{"formula": "zinc-blende BP", "sg": "F-43m", "case": "Zr_B, charge state +1, Zr relaxed off-center", "xc": "r2SCAN", "on-site spring constant k_min of zirconium in the most compliant direction [eV/Å²]": 10.6, "on-site IFC of Zr (intermediate axis) [eV/Å²]": 29.6, "on-site spring constant k_max of zirconium in the direction of greatest stiffness [eV/Å²]": 29.6}
{"formula": "4H-SiC", "sg": "P63mc", "case": "Zr on C's site, 4H polytype, quasi-cubic (k) C site, charge +2, Zr relaxed off the site", "xc": "r2SCAN", "on-site spring constant k_min of zirconium in the most compliant direction [eV/Å²]": 11.0, "on-site IFC of Zr (intermediate axis) [eV/Å²]": 21.5, "on-site spring constant k_max of zirconium in the direction of greatest stiffness [eV/Å²]": 38.6}